First-principles data

| formula | symmetry | theory | result |
|---|---|---|---|
| Sc2Rh2Zn | Immm | DFT (r2SCAN) | unscreened Drude plasma energy 4.46 eV; smallest principal value of unscreened ħω_p 3.44 eV; energy of the lowest plasmon mode 11.99 eV; αs (opaque sample) 44 %; light transmittance τv of a 10 nm layer 27 %; spectral width of the indefinite-permittivity range 0.00 eV |
| La2CuSbS5 | Cmc2_1 | DFT (r2SCAN) | energy separation between the two highest valence bands 0.34 eV |
| Tl2BiInCl6 | R3 | r2SCAN+rVV10 | calculated minimum direct energy gap 2.77 eV; calculated fundamental gap including spin–orbit effects 1.65 eV |
| CsK2MoS4 | Fmm2 | r2SCAN+rVV10 | mh* along b 4.5 m0; hole mass along the a-axis 5.7 m0 |
| NbPd8 | I4/mmm | DFT (r2SCAN) | ρλ product along the least favorable axis 12.5 ×10⁻¹⁶ Ω m² |
| CdTa(BF4)F6 | P2_1/c | DFT (r2SCAN) | dNN(B–F) 1.40 Å; dNN(Ta–F) 1.86 Å; dNN(Cd–F) 2.28 Å |
| ZnAl5S8 | F-43m | DFT (r2SCAN) | ratio of absorption cross-section to particle volume for a small sphere suspended in water at wavelengths of 400 to 700 nm 2.2 μm²/μm³; ratio of absorption cross-section to particle volume for a small sphere suspended in water at wavelengths of 700 to 1350 nm 22 μm²/μm³ |
| Mo5FeRh6 | Immm | DFT (r2SCAN) | maximum sphere-projected spin moment 3.04 μB |
| Ca2FeMoO6 | P2_1/c | r2SCAN+U | Bader volume averaged over Ca sites 11.3 Å³; Bader volume averaged over Fe sites 9.0 Å³; Bader volume averaged over Mo sites 8.3 Å³; Bader volume averaged over O sites 12.8 Å³ |
| Ba4ZnIr3O12 | R-3m | DFT (r2SCAN) | dNN(Ir–O) 1.94 Å; dNN(Zn–O) 2.09 Å; dNN(Ba–O) 2.89 Å |
| KGdSeS | R3m | hybrid DFT (HSE06) | calculated bandgap 2.91 eV |
| Rh7Al | Fm-3m | DFT (r2SCAN) | electron occupation of the 4d subshell per rhodium atom 8.2; normalized first moment of the occupied Rh 4d projected density of states about EF -2.98 eV; electron occupation of the 3p subshell per aluminum atom 2.1; normalized first moment of the occupied Al 3p projected density of states about EF -4.02 eV |